{"compound": "the gas-phase dissociation BCl2(NCO) → BCl(NCO) + Cl", "method": "CCSD(T)//ωB97X-D3(BJ)", "remark": "not checked against measurements", "BDE(0 K) [eV]": 5.07}
{"compound": "hydroxylated α-Al2O3(0001), with 15.3 bridging OH per nm²", "system": "surface O atom (bonded to H and 2 Al, and to Al of the adsorbate; donating 2 H bonds to O; level with the adsorbate-free surface's top heavy atom; one of 2 alike) beside the adsorbed product of the step O-AlMe(OiPr)* + H2O → O-Al(OH)(OiPr)* + CH4 (earlier: AlMe2(OiPr) monomer binds at O-H and loses Me as CH4), coverage 0.73 per nm²", "method": "r2SCAN+rVV10", "remark": "the product may have lower forms", "d(O–H) [angstrom]": 0.98, "smallest bonded O–Al distance [angstrom]": 1.87, "largest bond length d(O–Al) [angstrom]": 1.96, "O–Al bond length to the adsorbate [angstrom]": 2.12, "shortest H···O distance as hydrogen-bond donor [angstrom]": 2.00}
{"compound": "amorphous InGaZnO4 of low density (5.53 g/cm³)", "system": "Zn atom (with a share of the trapped electrons; neighbours O at 1.94, 2.04 and 2.42 Å; nearest metal Ga at 2.49 Å; 1.68 Å from the defect) at an O vacancy (charge 0; the missing O was bonded to 1 Ga and 2 Zn; nearest metals Zn at 1.7 Å, Ga at 1.9 Å, Zn at 2.5 Å, Zn at 3.3 Å and Ga at 3.8 Å)", "method": "HSE06 ΔSCF on r2SCAN geometries", "remark": "not checked against measurements; a learned potential made the glass; it may ionize in a larger cell", "ΔEB(Zn 2p) with respect to the pristine-film Zn average [eV]": -0.46}
{"compound": "S at the coincidence interface of Ir(111) with Al-terminated α-Al2O3(0001)", "system": "one solute atom per 0.77 nm², matched at 3:1 surface cells, rotated by 30°, Al2O3 strained by -1.1% and -1.1%", "method": "PBEsol", "remark": "not checked against measurements; an idealized interface, with no sites tried inside the Al2O3; the cell's two interfaces act on each other across the thin layer", "min E_seg vs. substitutional solute in bulk Ir (E_seg < 0: segregation favored) [eV]": -1.53}
{"compound": "amorphous SiO₂ surface with an OH density of 4.1 nm⁻²", "system": "reaction MoF6 → MoF5* + F* at a full inhibitor layer of acetic acid (bound by AcOH + OH* → C2H3O2* + H2O; 3.4 per nm²), surface cell area 1.45 nm², p = 10 Pa", "method": "transition-state theory on optB88-vdW//r2SCAN+rVV10", "remark": "not checked against measurements; an unconfirmed saddle; one patch of a glass that a learned potential made; the product can fall back, so it assumes a further step that takes 1 s; the slab has a lower form; with estimated vibrations", "log10(net TOF / s⁻¹) at 250 °C, without competing reactions": -13.4, "log10(net TOF / s⁻¹) at 400 °C, without competing reactions": -13.6, "log10(net TOF / s⁻¹) at 550 °C, without competing reactions": -13.8}
{"compound": "3C-silicon carbide", "space_group": "F-43m, cubic", "system": "Zr on the C site, net charge +2, off-centre Zr in the optimised geometry, akin to an interstitial with an adjacent vacancy", "method": "HSE06 (partly with r2SCAN force constants) + T-matrix", "remark": "not checked against measurements; the defect's scattering is probably a little low; a weak resonance can come from the cell's size; from a small supercell, whose images affect the defect strongly", "ν_res for phonon scattering [THz]": 5.1}
{"compound": "elementary step HCO* → CH* + O* at the Al/Sc-terminated (111) surface of Al₃Sc", "method": "optB88-vdW//rev-vdW-DF2", "remark": "not checked against measurements", "reaction energy with each species adsorbed separately [eV]": -1.98}
{"compound": "a-SiN:H with 20 at.% H (Si₄₄N₆₂H₂₆ model)", "system": "reaction Si-H + H2O → Si-OH + H2 of one molecule with one Si-H bond, avg. over 3 typical bond sites", "method": "r2SCAN on r2SCAN+rVV10 geometries", "remark": "the same calculation in r2SCAN+rVV10 missed its lab check on reaction energies; the glass is a bond-switching model", "reaction energy E_rxn (w.r.t. the isolated molecule and bare glass, by-product outgassed, negative if downhill) [eV]": -1.02}
{"compound": "silicon-I", "system": "Ga–H complex (Ga_Si–Hᵢ), charge 0, Cs symmetry, local vibrational mode: the highest of 2, mainly a stretch of Si-H", "method": "r²SCAN", "fractional contribution of the defect's hydrogen atom to the kinetic energy of the mode": 0.98, "angle between ⟨111⟩ and the displacement of the defect H atom [°]": 3}
{"compound": "amorphous Si₃N₄ with surface densities of 4.3 NH₂ and 4.3 NH per nm²", "system": "reaction [C11H19O2]* + Ru(tmm)(CO)3 → [C11H19O2]Ru(tmm)(CO)2* + CO (Ru(tmm)(CO)3 = tricarbonyl(trimethylenemethane)ruthenium) at a full inhibitor layer of 2,2,6,6-tetramethyl-3,5-heptanedione (enol) (bound by Hthd + NH2* → C11H19O2* + NH3; 1.7 per nm²), less one molecule per cell,, surface cell area 1.16 nm², p = 10 Pa", "method": "transition-state theory on ωB97M-V//r2SCAN+rVV10", "remark": "not checked against measurements; an unconfirmed saddle; its edge-sharing tetrahedra may be unusually reactive; one patch of a glass that a learned potential made; the reference layer relaxed to a lower form; the slab has a lower form; with estimated vibrations", "log10(net TOF / s⁻¹) at 150 °C, without competing reactions": -16.4, "log10(net TOF / s⁻¹) at 250 °C, without competing reactions": -13.3, "log10(net TOF / s⁻¹) at 350 °C, without competing reactions": -11.2}
{"compound": "bare TiO₂ anatase (101)", "system": "etch step CH3Cl(g) → CH3 (on 1 O) + Cl (on 1 Ti) (CH3Cl breaking its C-Cl bond), 1.16 nm² supercell", "method": "r2SCAN+rVV10", "q_Bader(Ti, reacting atom) at the TS [e]": 2.32, "q_Bader(O, reacting atom) at the TS [e]": -1.05, "q_Bader(C, reacting atom) at the TS [e]": 0.13, "q_Bader(Cl, reacting atom) at the TS [e]": -0.54}
{"compound": "hydrogen-passivated (2×1) reconstruction of the germanium (001) surface, outside the reaction site", "system": "reaction GeH4(g) → GeH3* + H* (dissociative adsorption; GeH3 goes to the Ge atom and H to the Sn atom) at the two atoms of one dimer (bare Ge and bare Sn), 2.56 nm² supercell", "method": "HSE06-D3(BJ)//r2SCAN+rVV10", "remark": "r2SCAN+rVV10 missed its lab check on barriers; other bonds change too; the product isn't quite the equation's", "barrier for the reverse reaction [eV]": 0.79}
{"compound": "Ge(100)-(2×1) with 0.5 ML OH and 0.5 ML H, one of each per dimer, every OH on the same side of the dimer row", "system": "reaction O-H* + SiH3(NiPr2) → O-SiH3* + HNiPr2 (first ligand exchange), 1.28 nm² supercell", "method": "rev-vdW-DF2//r2SCAN+rVV10", "remark": "r2SCAN+rVV10 missed its lab check on barriers; a higher saddle may lie on the way; the by-product is still bonded", "backward barrier from the adsorbed products [eV]": 0.25}
{"compound": "monoclinic (P21/c) ZrO2 with Y on 12.5% of the cation sites and compensating vacancies on 3.12% of the O sites, with the dopants clustered on neighbouring sites", "system": "stress-free, Zr28Y4O62 cell", "method": "r2SCAN+rVV10", "mean net Bader charge of Y [e]": 2.23, "mean net Bader charge of Zr [e]": 2.67, "mean net Bader charge of O [e]": -1.35}
{"compound": "antiparallel bilayer of CdI2-type PbCl2 on InSe in AbbA BaC stacking", "system": "stacking sequence read from the bottom up, capital letters denote anions, lattice-matched by strain", "method": "optB86b-vdW", "remark": "not checked against measurements; sensitive to the choice of valence shells", "interlayer distance between facing atomic planes [angstrom]": 2.971}
{"compound": "interstitially F-doped (110) twin boundary in MnP-type NiSi", "system": "with 1.47 solute atoms per square nanometre", "method": "PBEsol", "remark": "not checked against measurements", "segregation energy at the most favourable site relative to the corresponding bulk NiSi site, negative if bound [eV]": -0.92}
{"compound": "zb-AlN:Hf with Hf on 18.8% of cation sites and compensating cation vacancies on 6.25%", "system": "unstressed, disorder represented by a single Al₃₆Hf₉N₄₈ quasirandom cell", "method": "r2SCAN+rVV10", "mean net Bader charge of Al [e]": 2.49, "mean net Bader charge of Hf [e]": 2.34, "mean net Bader charge of N [e]": -2.31}
{"compound": "the gas-phase dissociative electron attachment e⁻ + CF3CHO → CF2CHO⁻ + F", "system": "parent molecule: trifluoroacetaldehyde", "method": "PBE0-D3(BJ)//ωB97X-D3(BJ)", "remark": "not checked against measurements", "thermochemical onset at 0 K [eV]": 3.03}
{"compound": "tantalum metal (Ta)", "space_group": "Im-3m, cubic", "system": "pure shear stress on the (110) plane in the [1-11] direction", "method": "PBEsol", "remark": "not checked against measurements", "engineering shear strain at peak shear stress [%]": 21}
{"compound": "cyclo-CH(O)CHCHCHCHCH_ads at the Ir(211) surface", "method": "optB88-vdW//rev-vdW-DF2", "remark": "the same calculation in rev-vdW-DF2 missed its lab check", "reaction energy to form it from the gases H₂O, CH₄ and H₂ [eV]": 4.66}
{"compound": "gas-phase reaction Co(EtCp)2 + H2 → Co(EtCp)H + EtCpH", "method": "PBE0-D3(BJ)", "remark": "not checked against measurements; the saddle lies below the separated products; a ground state's spin is unsure; the products need a change of spin; oxidative addition wasn't searched", "ΔH‡ (298 K), one step, relative to separated reactants [kJ/mol]": 135.5, "entropy of the transition state relative to the separated reactants at 298 K and 1 bar, single step [J/(mol K)]": -104}
{"compound": "gas-phase reaction TaF5 + H2 → TaHF4 + HF", "method": "transition-state theory on ωB97M(2)//PBE0-D3(BJ)", "remark": "not checked against measurements; the saddle lies below the separated products", "log10 of the pseudo-first-order rate constant in s⁻¹ at 100 Pa of co-reactant and 200 °C": -12.2, "log10 of the pseudo-first-order rate constant in s⁻¹ at 100 Pa of co-reactant and 300 °C": -9.4, "log10 of the pseudo-first-order rate constant in s⁻¹ at 100 Pa of co-reactant and 400 °C": -7.3}
{"compound": "Nb_Li defect at the (11-20) 180° domain wall in R3c LiTaO₃", "system": "Y wall, defect charge +4, fractional position (0.25, 0.25, 0.25) in the non-polar parent's rhombohedral cell, areal density one defect per 81 Å²", "method": "LDA on r2SCAN+rVV10 geometries", "remark": "not checked against measurements; the periodic cell distorts the wall's potential step; uncorrected for its images' field, which can attract the wall", "defect binding energy at the domain wall, where positive values favor binding [eV]": 0.036, "unsigned energy difference of the defect between the two domains [eV]": 0.000}
{"compound": "amorphous indium gallium zinc oxide with an atomic ratio of In:Ga:Zn = 3:1:2", "system": "Zn atom (bonded to 5 O; 3.02 Å from the defect) at interstitial H (charge -1; as H on metal; nearest metals In at 1.8 Å, Zn at 1.8 Å, In at 2.8 Å, Zn at 2.8 Å and Zn at 3.0 Å)", "method": "r²SCAN", "remark": "such values missed their lab check; a learned potential made the glass; usually not the lowest form at this charge; includes a lasting rearrangement of the glass", "⁶⁷Zn C_Q [MHz]": 28.1, "quadrupolar asymmetry": 0.34}